DFT results

[r²SCAN] PdAg2Zn3 in P4/mmm: elastic constant (C11) = 135 GPa, elastic constant (C12) = 111 GPa, elastic constant (C13) = 114 GPa, elastic constant (C33) = 121 GPa, elastic constant (C44) = 67.0 GPa, elastic constant (C66) = 61.1 GPa
[r2SCAN+rVV10 shifted to the HSE06 gap] PaRb3Se8 in #121: refractive index at 589 nm (across c) = 2.52, refractive index at 589 nm (along c) = 2.92
[r²SCAN] Ca2RhZn2 in Immm: colour CIELAB (L*) = 81, colour CIELAB (a*) = 0.00, colour CIELAB (b*) = 1, colour CIELAB (C*) = 1
[r2SCAN shifted to the HSE06 gap + SOC] CdLiFrPo2 in #119: refractive index at 589 nm (across c) = 3.20, refractive index at 589 nm (along c) = 2.93
[r²SCAN] MnYSi in #62: mean Bader basin volume (Y) = 15.8 Å³, mean Bader basin volume (Mn) = 16.3 Å³, mean Bader basin volume (Si) = 25.4 Å³
[r²SCAN] SnFeLa4 in #71: mean Bader charge (La) = 0.81 e, mean Bader charge (Fe) = -1.33 e, mean Bader charge (Sn) = -1.90 e
[r2SCAN shifted to the HSE06 gap] Ga3Sr3Ge2SbO14 in #150: refractive index at 589 nm (across c) = 1.77, refractive index at 589 nm (along c) = 1.81
[r²SCAN] Sc8As3NS3 in #166: plasma frequency = 2.70 eV, rms Fermi velocity = 2.94 ×10⁵ m/s, resistivity times mean free path = 21.8 ×10⁻¹⁶ Ω m², lowest plasma frequency = 2.58 eV, highest plasma frequency = 2.76 eV, resistivity times mean free path along best axis = 21.1 ×10⁻¹⁶ Ω m²
[r²SCAN] Ag3Mg4 in #148: formation energy = -0.18 eV/atom
[r²SCAN] graţianite (MnBi2S4): nearest neighbours (Mn–S) = 2.48 Å, nearest neighbours (Bi–S) = 2.62 Å
[r²SCAN] Ni5Y2C3 in #127: electrons per atom (filled shells, Y 4d) = 2.0, band centre from the Fermi level (filled shells, Y 4d) = -2.86 eV, electrons per atom (filled shells, Ni 3d) = 8.7, band centre from the Fermi level (filled shells, Ni 3d) = -2.21 eV, electrons per atom (filled shells, C 2p) = 3.5, band centre from the Fermi level (filled shells, C 2p) = -5.46 eV
[r2SCAN+rVV10] Sr2BaSb2 in #164: elastic constant (C11) = 52.6 GPa, elastic constant (C12) = 24.3 GPa, elastic constant (C13) = 23.1 GPa, elastic constant (C33) = 23.2 GPa, elastic constant (C44) = 22.9 GPa, elastic constant (C14) = -1.8 GPa
[r²SCAN] Pd3Mg4As in #166: absorption of a small sphere in water (400 to 700 nm) = 22 μm²/μm³, absorption of a small sphere in water (700 to 1350 nm) = 5.5 μm²/μm³
[r²SCAN] AuRhY2 in #123: plasma frequency = 6.21 eV, rms Fermi velocity = 7.55 ×10⁵ m/s, resistivity times mean free path = 9.75 ×10⁻¹⁶ Ω m², lowest plasma frequency = 6.12 eV, highest plasma frequency = 6.26 eV, resistivity times mean free path along best axis = 9.55 ×10⁻¹⁶ Ω m²
[r²SCAN] Li7In2 in P-3m1: wavelength (dip in reflectance) = 450 nm, reflectance (dip in reflectance) = 28 %
[r²SCAN] Zn3Sc3C in #227: permittivity at 633 nm (ε1) = -3.4, permittivity at 633 nm (ε2) = 18